Al3Ti [I4/mmm], vacancy-mediated migration of Sn, on Al's site, paired with a vacancy of Al, rich limits set by the pure elements or spontaneous vacancies, ignoring other compounds
functional: PBEsol on r2SCAN geometries
remark: the same calculation in r2SCAN missed its lab check; an upper bound; diffusion in real samples may be far faster
diffusion activation energy at the equilibrium vacancy concentration under Ti-rich conditions: 2.57 eV
diffusion activation energy at the equilibrium vacancy concentration under Al-rich conditions: 3.11 eV